{"compound": "InP", "space_group": "F-43m, cubic", "system": "ordered alloy with tin at a site fraction x = 1/8 on the indium sublattice, neutral In7SnP8 supercell, space group F-43m, (111)[11-2] shear, all other stress components relaxed", "method": "r²SCAN", "separation of the indium–phosphorus neighbours most extended by the load when sheared to 0% strain [Å]": 2.569, "separation of the indium–phosphorus neighbours most extended by the load when sheared to 1.4% strain [Å]": 2.565, "separation of the indium–phosphorus neighbours most extended by the load when sheared to 3.5% strain [Å]": 2.558, "separation of the indium–phosphorus neighbours most extended by the load when sheared to 7% strain [Å]": 2.549, "separation of the indium–phosphorus neighbours most extended by the load when sheared to 10.5% strain [Å]": 2.540, "separation of the indium–phosphorus neighbours most extended by the load when sheared to 14% strain [Å]": 2.538}